DFT results

Formula; Symmetry; System; Functional; Remark; Result
wurtzite GaN; P63mc; As on N's site next to Mn on Ga's site, charge +1, spin 3/2, about Cs symmetry, nucleus: N with 1 Mn at 1.90 Å and 3 Ga at 1.98 Å, 1.9 Å from the atom with the most spin; HSE06; -; "principal ¹⁴N hyperfine value (smallest in size) -1.99 MHz; principal ¹⁴N hyperfine value (middle in size) -2.41 MHz; principal ¹⁴N hyperfine value (largest in size) -10.6 MHz; core-polarization part of the isotropic ¹⁴N hyperfine coupling 2.05 MHz"
antiparallel bilayer of H-WTe2 on PtS2 sliding from AbC AcA to AbC BaB stacking; -; sites labeled bottom to top, uppercase for anions and lowercase for cations, strained to the same lattice parameter; rev-vdW-DF2; "not checked against measurements; sensitive to the choice of valence shells"; "interlayer binding energy (in AbC AcA stacking) 23.44 meV/Å²; sliding barrier (out of AbC AcA stacking) 39.32 meV per unit cell; sliding barrier per area (out of AbC AcA stacking) 3.625 meV/Å²; sliding barrier (out of AbC BaB stacking) 14.06 meV per unit cell; peak interlayer shear stress (out of AbC AcA stacking) 820 MPa"
loss of one Cl atom from adsorbed AlCl2I to the surface, forming AlClI* and Cl*, on Al-terminated NiAl(100); -; -; harmonic transition-state theory on optB88-vdW//rev-vdW-DF2; the same calculation in rev-vdW-DF2 missed its lab check on barriers; "log10 of the forward rate constant in s⁻¹ (200 °C) 10.2; log10 of the forward rate constant in s⁻¹ (300 °C) 10.7; log10 of the forward rate constant in s⁻¹ (400 °C) 11.1; log10 of the backward rate constant in s⁻¹ (300 °C, per site at unit coverages) 10.1; log10 of the reaction probability per collision from the gas (300 °C) 0.0"
aqueous scission of the silicon–oxygen bond in Si(OSiH3)2(OH)-OSiH3 (a molecular model for SiO2) by H3PO4 in the presence of H3O⁺; -; 3 extra explicit H2O, [preassociated etchant] = 1 M, associative mechanism; ωB97M-V/C-PCM//B3LYP-D4; this method missed its lab check; Gibbs energy of the product complex relative to the separated reactants (25 °C) 50.8 kJ/mol
elementary step *CCHCHCHCHC → *CCHCHCCHC + *H on tetragonal-phase MoSi2(110) with mixed Mo/Si termination; -; -; harmonic transition-state theory on RPBE//rev-vdW-DF2; the barrier may be too low, as DFT didn't follow the whole path; "log10 of the forward rate constant in s⁻¹ (200 °C) 4.4; log10 of the forward rate constant in s⁻¹ (300 °C) 6.0; log10 of the forward rate constant in s⁻¹ (400 °C) 7.1; log10 of the backward rate constant in s⁻¹ (300 °C, per site at unit coverages) 5.7"
α-quartz SiO2; -; magnesium substituting for silicon next to an interstitial potassium atom (Mg_Si–K_i), energetically preferred configuration in each charge state; DD-r2SCAN; "the supercell may bias an open shell's anisotropy; depends on the cell's size; not checked against measurements"; "lowest principal value of the elastic dipole (positive if it expands the crystal) (charge 0) 6.2 eV; middle principal value of the elastic dipole (positive if it expands the crystal) (charge 0) 8.5 eV; highest principal value of the elastic dipole (positive if it expands the crystal) (charge 0) 18.9 eV"
rutile GeO2; -; gallium substituting for germanium next to an oxygen monovacancy (Ga_Ge–V_O), charge 0, spin 1/2, about Cs symmetry, nucleus: O with 3 Ge at 1.85 to 1.94 Å, 3.32 Å from the atom with the most spin, mean of 2 alike; HSE06; this charge is never the stable one; "isotropic ¹⁷O hyperfine coupling a -17.6 MHz; axial ¹⁷O hyperfine coupling b (A∥ = a + 2b) -3.02 MHz; quadrupole coupling eQVzz/h of ¹⁷O 7.57 MHz; field-gradient asymmetry η 0.21; net spin on the atom (in its Voronoi cell) 0.025 electrons; net s spin on the atom (in its PAW sphere) 0.002 electrons"
Si(CH3)4 + PH3 → CH3Si(CH3)2PH2 + CH4 (gas-phase protonolysis); -; -; transition-state theory with Eckart tunneling on PW6B95-D3(BJ)//ωB97X-D3(BJ); the same calculation in ωB97M-V missed its lab check on rates; "log10 of the rate constant in cm³ molecule⁻¹ s⁻¹ (100 °C, high-pressure limit) -52.2; log10 of the rate constant in cm³ molecule⁻¹ s⁻¹ (200 °C, high-pressure limit) -43.9; log10 of the rate constant in cm³ molecule⁻¹ s⁻¹ (300 °C, high-pressure limit) -38.5; log10 of the rate constant in cm³ molecule⁻¹ s⁻¹ (400 °C, high-pressure limit) -34.6"
gas-phase ligand-exchange reaction SiCl(CH3)3 + GeH4 → SiHCl(CH3)2 + GeH3CH3; -; -; transition-state theory with Eckart tunneling on ωB97M-V//ωB97X-D3(BJ); not checked against measurements; "log10 of the reaction probability per collision (100 °C, high-pressure limit) -48.9; log10 of the reaction probability per collision (200 °C, high-pressure limit) -39.5; log10 of the reaction probability per collision (300 °C, high-pressure limit) -33.4; log10 of the reaction probability per collision (400 °C, high-pressure limit) -29.1"
the reaction C2H2* → CHC* + H* on Al/Cu-terminated θ-CuAl2(101); -; -; harmonic transition-state theory on rev-vdW-DF2; this method missed its lab check on barriers; "log10 of the forward rate constant in s⁻¹ (200 °C) -3.7; log10 of the forward rate constant in s⁻¹ (300 °C) -0.7; log10 of the forward rate constant in s⁻¹ (400 °C) 1.5; log10 of the backward rate constant in s⁻¹ (300 °C, per site at unit coverages) 4.1; log10 of the reaction probability per collision from the gas (300 °C) -0.6"
V_O near the HfO2/Si(001) interface; -; 1.1 Å into the amorphous HfO2 from interface 1, the upper (001) face of Si against HfO2, total charge 0, reaction: the O vacancy + H2 → 2 H on its cations; HISS; "one path at one site in one model; the bonds that change differ from those named; an end point may not be fully relaxed; more than one step, with one saddle converged; the reactants have a lower arrangement; not checked against measurements"; forward barrier 0.70 eV
O vacancy near the interface of a SiO2 layer on the polar faces of Al0.25Ga0.75N; -; 2.7 Å inside the a-SiO2 layer, measured from interface 2 with the N-face (000-1) of Al0.25Ga0.75N, site bonded to 2 Si atoms; HSE06; "one site in one model; a metastable level; not converged with the cell's size; this method missed its lab check; includes rebonding"; "vertical level above valence band of Al0.25Ga0.75N (charge 0 to +1) 0.53 eV; relaxation energy after the vertical transition (charge 0 to +1) 2.05 eV; mass-weighted displacement ΔQ between the charge states (+1/0) 8.0 amu^½ Å"